{"formula": "amorphous SiO₂ with 4.1 OH/nm²", "case": "reaction O-H* + HfCp2Me2 → O-Hf(C5H5)2Me* + CH4 (HfCp2Me2 = bis(cyclopentadienyl)dimethylhafnium) at a full inhibitor layer of bis(dimethylamino)dimethylsilane (bound by SiMe2(NMe2)2 + H* → SiC4H12N* + C2H7N; 2.1 per nm²), supercell area 1.45 nm², p_gas = 10 Pa", "xc": "transition-state theory on ωB97M-V//r²SCAN+rVV10", "remark": "not checked against measurements; one patch of a glass that a learned potential made; the slab has a lower form; with estimated vibrations", "Arrhenius activation energy of the reaction from the adsorbed state (250 °C) [eV]": 1.44, "log10 of the rate constant of the reaction from the adsorbed state in s⁻¹ (250 °C)": -2.4, "log10 of the reverse rate constant in s⁻¹ (250 °C)": -7.9, "log10 of the reaction probability per collision (250 °C)": -12.0}
{"formula": "pristine W(110)", "case": "reaction AlMe3 → AlMe2* + Me* (AlMe3 = trimethylaluminium) at a full inhibitor layer of butanethiol (bound by BuSH → C4H9* + S* + ½ H2; 2.7 per nm²), supercell area 1.48 nm², p_gas = 10 Pa", "xc": "transition-state theory on optB88-vdW//r²SCAN+rVV10", "remark": "not checked against measurements; from a constrained structure, not a true saddle; the inhibitors move aside, over an unknown barrier; the top may be a constrained point on the way into the layer; with estimated vibrations", "Arrhenius activation energy of the reaction from the adsorbed state (250 °C) [eV]": 0.98, "log10 of the rate constant of the reaction from the adsorbed state in s⁻¹ (250 °C)": 6.0, "log10 of the reverse rate constant in s⁻¹ (250 °C)": 6.9, "log10 of the forward rate per site in s⁻¹, ignoring the reverse reaction (250 °C)": 1.1}
{"formula": "bare Cu(100)", "case": "reaction HfCl4 → HfCl3* + Cl*, 1.01 nm² cell, gas at 10 Pa", "xc": "transition-state theory on r²SCAN+rVV10", "remark": "this method missed its lab check on sticking probabilities", "Arrhenius activation energy of the reaction from the adsorbed state (250 °C) [eV]": 0.35, "log10 of the prefactor of the reaction from the adsorbed state in s⁻¹ (250 °C)": 13.5, "log10 of the rate constant of the reaction from the adsorbed state in s⁻¹ (250 °C)": 10.1, "log10 of the reverse rate constant in s⁻¹ (250 °C)": 11.6, "log10 of the forward rate per site in s⁻¹, ignoring the reverse reaction (250 °C)": 4.1}
{"formula": "bare TiN(100) slab", "case": "reaction MoO2Cl2 → MoO2Cl2* (between the inhibitors) at a full inhibitor layer of 1-hexyne (bound by BuCCH → C6H9* + ½ H2; 5.6 per nm²), less one molecule per cell,, supercell area 1.78 nm², p_gas = 10 Pa", "xc": "transition-state theory on rev-vdW-DF2//r²SCAN+rVV10", "remark": "not checked against measurements; from a constrained structure, not a true saddle; the top may be a constrained point on the way into the layer; with estimated vibrations", "Arrhenius activation energy of the reaction from the adsorbed state (400 °C) [eV]": 0.44, "log10 of the rate constant of the reaction from the adsorbed state in s⁻¹ (400 °C)": 8.9, "log10 of the reverse rate constant in s⁻¹ (400 °C)": -14.6, "log10 of the reaction probability per collision (400 °C)": -4.5}
{"formula": "pristine Mo(110)", "case": "reaction MoO2(acac)2 → C10H13MoO6* + H* (by C-H scission; MoO2(acac)2 = bis(acetylacetonato)dioxomolybdenum) at a full inhibitor layer of acetylacetone (enol) (bound by Hacac → C5H7O2* + ½ H2; 3.3 per nm²), less one molecule per cell,, supercell area 1.54 nm², p_gas = 10 Pa", "xc": "transition-state theory on r²SCAN+rVV10", "remark": "not checked against measurements; the inhibitors move aside, over an unknown barrier; with estimated vibrations", "Arrhenius activation energy of the reaction from the adsorbed state (250 °C) [eV]": 0.62, "log10 of the prefactor of the reaction from the adsorbed state in s⁻¹ (250 °C)": 13.1, "log10 of the rate constant of the reaction from the adsorbed state in s⁻¹ (250 °C)": 7.2, "log10 of the reverse rate constant in s⁻¹ (250 °C)": 6.2, "log10 of the reaction probability per collision (250 °C)": 0.0}
{"formula": "bare Ru(0001)", "case": "reaction Ru(PhEt)(Et-chd) → Ru(PhEt)* + Et-chd* (Ru(PhEt)(Et-chd) = (1-ethyl-1,4-cyclohexadiene)(ethylbenzene)ruthenium) at a full inhibitor layer of aniline (bound by aniline → C6H6N* + ½ H2; 1.9 per nm²), less one molecule per cell,, 1.57 nm² cell, gas at 10 Pa", "xc": "transition-state theory on r²SCAN+rVV10", "remark": "not checked against measurements; from a constrained structure, not a true saddle; with estimated vibrations", "Arrhenius activation energy of the reaction from the adsorbed state (250 °C) [eV]": 1.92, "log10 of the prefactor of the reaction from the adsorbed state in s⁻¹ (250 °C)": 13.1, "log10 of the rate constant of the reaction from the adsorbed state in s⁻¹ (250 °C)": -5.4, "log10 of the reverse rate constant in s⁻¹ (250 °C)": -0.7, "log10 of the forward rate per site in s⁻¹, ignoring the reverse reaction (250 °C)": -5.4}
{"formula": "β-Si3N4(0001) with 6.0 OH and 6.0 NH per nm²", "case": "reaction O-H* + Hf(OiPr)4 → O-Hf(OiPr)3* + iPrOH (Hf(OiPr)4 = tetraisopropoxohafnium), 1.50 nm² cell, gas at 10 Pa", "xc": "transition-state theory on rev-vdW-DF2//r²SCAN+rVV10", "remark": "this method missed its lab check on sticking probabilities; the slab has a lower form", "Arrhenius activation energy of the reaction from the adsorbed state (250 °C) [eV]": 0.30, "log10 of the rate constant of the reaction from the adsorbed state in s⁻¹ (250 °C)": 9.8, "log10 of the reverse rate constant in s⁻¹ (250 °C)": 10.8, "log10 of the reaction probability per collision (250 °C)": 0.0}
{"formula": "AlN(0001) with 3/4 ML NH₂ and 1/4 ML NH₃ on the top-layer Al atoms", "case": "reaction NH2* + butanal → N=C4H8* + H2O, supercell area 1.00 nm², p_gas = 10 Pa", "xc": "transition-state theory on optB88-vdW//r²SCAN+rVV10", "remark": "r2SCAN+rVV10 missed its lab check on sticking probabilities; a higher saddle may lie on the way; a lower path may exist; a lower, reacted state exists; other bonds change too; the polar slab has an unscreened field; with estimated vibrations", "Arrhenius activation energy of the reaction from the adsorbed state (250 °C) [eV]": 2.09, "log10 of the rate constant of the reaction from the adsorbed state in s⁻¹ (250 °C)": -9.5, "log10 of the reverse rate constant in s⁻¹ (250 °C)": -3.8, "log10 of the reaction probability per collision (250 °C)": -21.4}
{"formula": "amorphous HfO₂ with 6.7 OH/nm²", "case": "reaction OH* + FC6H4NH2 → C6H5FN* + H2O, supercell area 1.19 nm², p_gas = 10 Pa", "xc": "transition-state theory on optB88-vdW//r²SCAN+rVV10", "remark": "r2SCAN+rVV10 missed its lab check on sticking probabilities; a lower path may exist; one patch of a glass that a learned potential made", "Arrhenius activation energy of the reaction from the adsorbed state (250 °C) [eV]": 0.93, "log10 of the rate constant of the reaction from the adsorbed state in s⁻¹ (250 °C)": 4.2, "log10 of the reaction probability per collision (250 °C)": -6.0}
{"formula": "amorphous MoO₃, OH coverage 4.1 nm⁻² (native MoOx model)", "case": "reaction O-H* + MoO2Cl2 → O-MoO2Cl* + HCl at a full inhibitor layer of (dimethylamino)trimethylsilane (bound by SiMe3(NMe2) + H* → SiC3H9* + C2H7N; 2.7 per nm²), less one molecule per cell,, supercell area 1.46 nm², p_gas = 10 Pa", "xc": "transition-state theory on optB88-vdW//r²SCAN+rVV10", "remark": "not checked against measurements; from a constrained structure, not a true saddle; one patch of a glass that a learned potential made; with estimated vibrations", "Arrhenius activation energy of the reaction from the adsorbed state (400 °C) [eV]": 0.77, "log10 of the rate constant of the reaction from the adsorbed state in s⁻¹ (400 °C)": 7.5, "log10 of the reaction probability per collision (400 °C)": -3.1}
{"formula": "amorphous Ta₂O₅ with 4.7 OH/nm²", "case": "reaction [C6H6N]* + MoCl5 → Cl* + [C6H6N]MoCl4 at a full inhibitor layer of aniline (bound by aniline + OH* → C6H6N* + H2O; 3.9 per nm²), less one molecule per cell,, supercell area 1.27 nm², p_gas = 10 Pa", "xc": "transition-state theory on rev-vdW-DF2//r²SCAN+rVV10", "remark": "not checked against measurements; an unconfirmed saddle; one patch of a glass that a learned potential made; the adsorbed precursor is ionized, so this holds only at about one per cell; the slab has a lower form; with estimated vibrations", "Arrhenius activation energy of the reaction from the adsorbed state (400 °C) [eV]": 0.67, "log10 of the rate constant of the reaction from the adsorbed state in s⁻¹ (400 °C)": 7.0}
{"formula": "amorphous Al2O3 with 7.2 OH per nm²", "case": "reaction Mo(CO)6 → Mo(CO)5* + CO at a full inhibitor layer of iodoethane (bound by EtI + H* → C2H5* + HI; 4.5 per nm²), less one molecule per cell,, 1.11 nm² cell, gas at 10 Pa", "xc": "transition-state theory on optB88-vdW//r²SCAN+rVV10", "remark": "not checked against measurements; an unconfirmed saddle; one patch of a glass that a learned potential made; the slab has a lower form; with estimated vibrations", "Arrhenius activation energy of the reaction from the adsorbed state (250 °C) [eV]": 1.31, "log10 of the rate constant of the reaction from the adsorbed state in s⁻¹ (250 °C)": -0.5, "log10 of the reverse rate constant in s⁻¹ (250 °C)": 10.4, "log10 of the reaction probability per collision (250 °C)": -10.8}
{"formula": "Si0.5Ge0.5(100)-(2×1), with one H on each dimer atom", "case": "reaction Mo(CO)6 → Mo(CO)5* + CO, 1.22 nm² cell, gas at 10 Pa", "xc": "transition-state theory on HSE06-D3(BJ)//r²SCAN+rVV10", "remark": "r2SCAN+rVV10 missed its lab check on sticking probabilities; one random arrangement of the alloy", "Arrhenius activation energy of the reaction from the adsorbed state (250 °C) [eV]": 1.32, "log10 of the rate constant of the reaction from the adsorbed state in s⁻¹ (250 °C)": 1.0, "log10 of the reverse rate constant in s⁻¹ (250 °C)": 4.5, "log10 of the reaction probability per collision (250 °C)": -11.2}
{"formula": "bare TiSi₂(001) in the C54 phase", "case": "reaction HfCl4 → HfCl3* + Cl*, supercell area 1.57 nm², p_gas = 10 Pa", "xc": "transition-state theory on r²SCAN+rVV10", "remark": "this method missed its lab check on sticking probabilities; an unconfirmed saddle; other bonds change too; the saddle may be that of another motion; the slab has a lower form; with estimated vibrations", "Arrhenius activation energy of the reaction from the adsorbed state (250 °C) [eV]": 0.16, "log10 of the prefactor of the reaction from the adsorbed state in s⁻¹ (250 °C)": 13.5, "log10 of the rate constant of the reaction from the adsorbed state in s⁻¹ (250 °C)": 11.9, "log10 of the forward rate per site in s⁻¹, ignoring the reverse reaction (250 °C)": 4.1}